| Crystal | System | Theory | Remark | r(Cl–La) for the newly formed bond, product [Å] |
|---|---|---|---|---|
| LaF3 (0001) surface | ligand transfer F* + SiCl3(CH3) → Cl* + SiFCl2(CH3), which hands Cl to a top La atom (originally bonded to 9 F), 1.33 nm² cell | r2SCAN+rVV10 | other bonds change too | 3.05 |